First-principles data

DFT (r2SCAN) gives an O atom (bonded to 2 Ga and 1 Zn; 3.21 Å from the defect) at an O vacancy with one H 3.9 Å away (charge -1; as H on metal; the missing O was bonded to 3 Ga; the metals nearest to the vacant site are Ga at 1.3 Å, Ga at 1.5 Å, Zn at 1.8 Å, Zn at 3.2 Å and Zn at 3.3 Å) in amorphous ternary oxide containing gallium and zinc in a mole ratio of 1 to 1 (remark: not checked against measurements; a learned potential made the glass; metals trap two of the electrons; without the cell's charged background, about 0.2 eV higher per unit of positive charge; with the core hole its sign may differ) an initial-state O 1s binding-energy shift (relative to its element's mean in the defect-free film) of 0.00 eV and an initial-state O 1s binding-energy shift (relative to the same atom without the defect) of 0.14 eV.
DFT (r2SCAN) predicts that an O atom (bonded to 3 In; 3.50 Å from the defect) at interstitial H (charge -1; as a hydroxyl; nearest metals Zn at 2.5 Å, Zn at 2.7 Å, In at 2.8 Å, In at 2.8 Å and In at 3.0 Å) in amorphous ternary oxide containing indium and zinc in a mole ratio of 1 to 1 (remark: not checked against measurements; a learned potential made the glass; it may ionize in a larger cell; metals trap two of the electrons, and in HSE06 such forms are almost never as stable as charge +1; without the cell's charged background, about 0.2 eV higher per unit of positive charge; with the core hole its sign may differ) has an initial-state O 1s binding-energy shift (relative to its element's mean in the defect-free film) of -0.36 eV and an initial-state O 1s binding-energy shift (relative to the same atom without the defect) of 0.14 eV.
DFT (r2SCAN) predicts that an O atom (bonded to 1 In and 3 Ga; to 1 In and 2 Ga without the defect; 2.64 Å from the defect) at an O vacancy with two H 4.0 and 5.8 Å away (charge +2; as one H on metal and a hydroxyl; the missing O was bonded to 3 Ga; the metals nearest to the vacant site are Ga at 2.1 Å, Ga at 2.2 Å, Ga at 2.6 Å, Ga at 2.8 Å and Ga at 3.0 Å) in amorphous ternary oxide containing indium and gallium in a mole ratio of 1 to 5 (remark: not checked against measurements; a learned potential made the glass; includes a lasting rearrangement of the glass; without the cell's charged background, about 0.2 eV higher per unit of positive charge; with the core hole its sign may differ) has an initial-state O 1s binding-energy shift (relative to its element's mean in the defect-free film) of 0.03 eV and an initial-state O 1s binding-energy shift (relative to the same atom without the defect) of -0.13 eV.
DFT (r2SCAN) gives an O atom (bonded to 3 Ga; 3.17 Å from the defect) at an O vacancy with one H 3.9 Å away (charge -1; as H on metal; the missing O was bonded to 2 Ga and 2 Zn; the metals nearest to the vacant site are Ga at 1.4 Å, Ga at 1.7 Å, Ga at 2.1 Å, Ga at 3.0 Å and Ga at 3.6 Å) in amorphous ternary oxide containing gallium and zinc in a mole ratio of 5 to 1 (remark: not checked against measurements; a learned potential made the glass; metals trap two of the electrons; without the cell's charged background, about 0.2 eV higher per unit of positive charge; with the core hole its sign may differ) an initial-state O 1s binding-energy shift (relative to its element's mean in the defect-free film) of 0.45 eV and an initial-state O 1s binding-energy shift (relative to the same atom without the defect) of 0.01 eV.
DFT (r2SCAN) predicts that an O atom (bonded to 2 Ga and 1 Zn; 3.00 Å from the defect) at an O vacancy with one H 2.6 Å away (charge -1; as H on metal; the missing O was bonded to 4 Zn; the metals nearest to the vacant site are Zn at 1.5 Å, Zn at 1.6 Å, Zn at 1.8 Å, Zn at 2.1 Å and Zn at 3.5 Å) in amorphous Ga-Zn oxide (Ga:Zn = 1:2) (remark: not checked against measurements; a learned potential made the glass; metals trap two of the electrons, and in HSE06 such forms are almost never as stable as charge +1; without the cell's charged background, about 0.2 eV higher per unit of positive charge; with the core hole its sign may differ) has an initial-state O 1s binding-energy shift (relative to its element's mean in the defect-free film) of -0.17 eV and an initial-state O 1s binding-energy shift (relative to the same atom without the defect) of -0.20 eV.
DFT (r2SCAN) gives an O atom (bonded to 1 In, 1 Ga and 1 Zn; 2.85 Å from the defect) at an O vacancy (charge +2; the missing O was bonded to 2 In, 1 Ga and 1 Zn; nearest metals In at 2.1 Å, Ga at 2.2 Å, In at 2.3 Å, Zn at 2.6 Å and In at 3.2 Å) in amorphous oxide with a metal composition of In:Ga:Zn = 2:3:1 (remark: not checked against measurements; a learned potential made the glass; without the cell's charged background, about 0.2 eV higher per unit of positive charge; with the core hole its sign may differ) an initial-state O 1s binding-energy shift (relative to its element's mean in the defect-free film) of -0.57 eV and an initial-state O 1s binding-energy shift (relative to the same atom without the defect) of -0.12 eV.